Simulation summary

LAK on r²SCAN geometries predicts that an O atom (bonded to 2 In and 1 Ga at 1.88 to 2.11 Å) in a-InGaZnO₄ (low density, 4.75 g/cc) (quenched structure 7, no defects) (remark: such values missed their lab check; a learned potential made the glass) has a ¹⁷O quadrupole coupling C_Q (eQV_zz/h) of 4.91 MHz.